Task: estimate the DFT-r2SCAN result for an O atom (bonded to 3 In at 2.02 to 2.26 Å) in a-InGaO (In:Ga = 3:1) (defect-free quenched configuration #6) (remark: such values missed their lab check; a learned potential made the glass).
Answer: electric quadrupole coupling constant C_Q of the O-17 nucleus 5.33 MHz and EFG asymmetry parameter η 0.49